Simulation summary

gas-phase reaction LaF2 → LaF + F; a collision-limit estimate on r2SCAN-D4//PBE0-D3(BJ) (remark: not checked against measurements); upper bound on log10(k∞/s⁻¹) at 200 °C -56.4; upper bound on log10(k∞/s⁻¹) at 300 °C -43.9; upper bound on log10(k∞/s⁻¹) at 400 °C -35.1
gas-phase reaction AsH2(NH2) → AsH2 + NH2; a collision-limit estimate on CCSD(T)//PBE0-D3(BJ) (remark: not checked against measurements); upper bound on log10(k∞/s⁻¹) at 200 °C -11.4; upper bound on log10(k∞/s⁻¹) at 300 °C -6.3; upper bound on log10(k∞/s⁻¹) at 400 °C -2.8
gas-phase reaction Zr(NMe2)2 → Zr(NMe2) + NMe2; a collision-limit estimate on ωB97M-V//PBE0-D3(BJ) (remark: not checked against measurements; spin-contaminated; a ground state's spin is unsure); upper bound on log10(k∞/s⁻¹) at 200 °C -21.0; upper bound on log10(k∞/s⁻¹) at 300 °C -13.9; upper bound on log10(k∞/s⁻¹) at 400 °C -9.0
gas-phase reaction B(OH) → B + OH; a collision-limit estimate on ωB97M(2)//PBE0-D3(BJ) (remark: not checked against measurements); upper bound on log10(k∞/s⁻¹) at 200 °C -56.7; upper bound on log10(k∞/s⁻¹) at 300 °C -43.9; upper bound on log10(k∞/s⁻¹) at 400 °C -35.0
the gas-phase reaction [WF5]2 → 2 WF5; a collision-limit estimate on CCSD(T)//PBE0-D3(BJ) (remark: not checked against measurements; a ground state's spin is unsure); upper bound on log10(k∞/s⁻¹) at 200 °C 3.2; upper bound on log10(k∞/s⁻¹) at 300 °C 6.2; upper bound on log10(k∞/s⁻¹) at 400 °C 8.2
the gas-phase reaction TaFCl4 → TaCl4 + F; a collision-limit estimate on ωB97M-V//PBE0-D3(BJ) (remark: not checked against measurements); upper bound on log10(k∞/s⁻¹) at 200 °C -38.5; upper bound on log10(k∞/s⁻¹) at 300 °C -28.8; upper bound on log10(k∞/s⁻¹) at 400 °C -21.9
gas-phase reaction ZrH(NMe2)3 → ZrH(NMe2)2 + NMe2; a collision-limit estimate on ωB97M-V//PBE0-D3(BJ) (remark: not checked against measurements); upper bound on log10(k∞/s⁻¹) at 200 °C -22.4; upper bound on log10(k∞/s⁻¹) at 300 °C -15.0; upper bound on log10(k∞/s⁻¹) at 400 °C -9.9
gas-phase reaction HfF2Cl2 → HfF2Cl + Cl; a collision-limit estimate on r2SCAN-D4//PBE0-D3(BJ) (remark: not checked against measurements); upper bound on log10(k∞/s⁻¹) at 200 °C -39.1; upper bound on log10(k∞/s⁻¹) at 300 °C -29.4; upper bound on log10(k∞/s⁻¹) at 400 °C -22.5
gas-phase reaction WPhCl5 → WCl5 + Ph; a collision-limit estimate on CCSD(T)//PBE0-D3(BJ) (remark: not checked against measurements; spin-orbit coupling is treated only roughly); upper bound on log10(k∞/s⁻¹) at 200 °C 3.8; upper bound on log10(k∞/s⁻¹) at 300 °C 6.5; upper bound on log10(k∞/s⁻¹) at 400 °C 8.4
gas-phase reaction SnF(OH)3 → SnF(OH)2 + OH; a collision-limit estimate on PBE0-D3(BJ) (remark: not checked against measurements); upper bound on log10(k∞/s⁻¹) at 200 °C -20.9; upper bound on log10(k∞/s⁻¹) at 300 °C -14.2; upper bound on log10(k∞/s⁻¹) at 400 °C -9.5
gas-phase reaction [Sc(OSiMe3)3]2 → 2 Sc(OSiMe3)3; a collision-limit estimate on PBE0-D3(BJ) (remark: not checked against measurements); upper bound on log10(k∞/s⁻¹) at 200 °C -9.5; upper bound on log10(k∞/s⁻¹) at 300 °C -3.4; upper bound on log10(k∞/s⁻¹) at 400 °C 0.9
gas-phase reaction Zr(OMe)4(py) → Zr(OMe)4 + pyridine, py: pyridine; a collision-limit estimate on ωB97M(2)//PBE0-D3(BJ) (remark: not checked against measurements); upper bound on log10(k∞/s⁻¹) at 200 °C 11.4; upper bound on log10(k∞/s⁻¹) at 300 °C 12.5
gas-phase reaction Ca(Me-amd)2 → Ca(Me-amd) + Me-amd, Me-amd: N,N'-dimethylacetamidinato; a collision-limit estimate on ωB97M-V//PBE0-D3(BJ) (remark: not checked against measurements); upper bound on log10(k∞/s⁻¹) at 200 °C -27.1; upper bound on log10(k∞/s⁻¹) at 300 °C -18.9; upper bound on log10(k∞/s⁻¹) at 400 °C -13.1
gas-phase reaction AlH3(PMe3) → AlH3 + PMe3; a collision-limit estimate on ωB97M(2)//PBE0-D3(BJ) (remark: not checked against measurements); upper bound on log10(k∞/s⁻¹) at 200 °C 5.4; upper bound on log10(k∞/s⁻¹) at 300 °C 7.4; upper bound on log10(k∞/s⁻¹) at 400 °C 8.8
gas-phase reaction [In(vinyl)3]2 → 2 In(vinyl)3; a collision-limit estimate on PBE0-D3(BJ) (remark: not checked against measurements); upper bound on log10(k∞/s⁻¹) at 200 °C 10.3; upper bound on log10(k∞/s⁻¹) at 300 °C 11.8; upper bound on log10(k∞/s⁻¹) at 400 °C 12.8
the gas-phase reaction YCp2(OEt) → YCp2 + OEt; a collision-limit estimate on ωB97M-V//PBE0-D3(BJ) (remark: not checked against measurements); upper bound on log10(k∞/s⁻¹) at 200 °C -33.6; upper bound on log10(k∞/s⁻¹) at 300 °C -24.3; upper bound on log10(k∞/s⁻¹) at 400 °C -17.7
the gas-phase reaction BiMe2(SMe) → BiMe2 + SMe; a collision-limit estimate on ωB97M(2)//PBE0-D3(BJ) (remark: not checked against measurements); upper bound on log10(k∞/s⁻¹) at 200 °C -6.5; upper bound on log10(k∞/s⁻¹) at 300 °C -2.2; upper bound on log10(k∞/s⁻¹) at 400 °C 0.8
the gas-phase reaction AlMe2(SMe) → AlMe2 + SMe; a collision-limit estimate on ωB97M(2)//PBE0-D3(BJ) (remark: not checked against measurements); upper bound on log10(k∞/s⁻¹) at 200 °C -25.0; upper bound on log10(k∞/s⁻¹) at 300 °C -17.6; upper bound on log10(k∞/s⁻¹) at 400 °C -12.3
gas-phase reaction CoCl2(PH3) → CoCl2 + PH3; a collision-limit estimate on r2SCAN-D4//PBE0-D3(BJ) (remark: not checked against measurements); upper bound on log10(k∞/s⁻¹) at 200 °C 7.8; upper bound on log10(k∞/s⁻¹) at 300 °C 9.1; upper bound on log10(k∞/s⁻¹) at 400 °C 10.1
gas-phase reaction TaCl4(OMe) → TaCl4 + OMe; a collision-limit estimate on CCSD(T)//PBE0-D3(BJ) (remark: not checked against measurements); upper bound on log10(k∞/s⁻¹) at 200 °C -25.4; upper bound on log10(k∞/s⁻¹) at 300 °C -17.7; upper bound on log10(k∞/s⁻¹) at 400 °C -12.3
gas-phase reaction TeMe(iPr) → TeMe + iPr; a collision-limit estimate on CCSD(T)//PBE0-D3(BJ) (remark: not checked against measurements; spin-orbit coupling is treated only roughly); upper bound on log10(k∞/s⁻¹) at 200 °C -4.3; upper bound on log10(k∞/s⁻¹) at 300 °C -0.3; upper bound on log10(k∞/s⁻¹) at 400 °C 2.5
gas-phase reaction NbCl4(NHtBu) → NbCl4 + NHtBu; a collision-limit estimate on PBE0-D3(BJ) (remark: not checked against measurements); upper bound on log10(k∞/s⁻¹) at 200 °C -7.9; upper bound on log10(k∞/s⁻¹) at 300 °C -3.0; upper bound on log10(k∞/s⁻¹) at 400 °C 0.4
gas-phase reaction TiCp2(OH)2 → TiCp2(OH) + OH; a collision-limit estimate on r2SCAN-D4//PBE0-D3(BJ) (remark: not checked against measurements); upper bound on log10(k∞/s⁻¹) at 200 °C -18.6; upper bound on log10(k∞/s⁻¹) at 300 °C -12.1; upper bound on log10(k∞/s⁻¹) at 400 °C -7.5
gas-phase reaction BMe2(OAc) → BMe2 + OAc; a collision-limit estimate on r2SCAN-D4//PBE0-D3(BJ) (remark: not checked against measurements); upper bound on log10(k∞/s⁻¹) at 200 °C -35.5; upper bound on log10(k∞/s⁻¹) at 300 °C -25.7; upper bound on log10(k∞/s⁻¹) at 400 °C -18.9